Calculated properties

Q: What does r²SCAN+rVV10 give for a shorted capacitor of wurtzite Zn0.67Mg0.33O (0001) between Ir(111) electrodes (8 cation planes thick, ordered alloy with zigzag chains of the rarer cation, fcc Ir strained to fit the film, abrupt single-domain model) (remark: not checked against measurements)?
A: The out-of-plane strain in the film's middle (relative to the bulk at the same in-plane lattice) is 0.2 % and the mean out-of-plane polar cation-anion offset in the bulk is 0.61 Å.

Q: What does r²SCAN+rVV10 give for the short-circuited V/KNbO₃/V heterostructure (tetragonal P4mm film, all layers (001)-oriented) (thickness 17 cation planes, terminated by NbO₂, body-centered cubic vanadium strained to match the ferroelectric, abrupt junctions, single-domain state) (remark: not checked against measurements; the electrode is strained by up to 5.8%)?
A: The out-of-plane strain in the film's middle (relative to the bulk at the same in-plane lattice) is -0.8 %.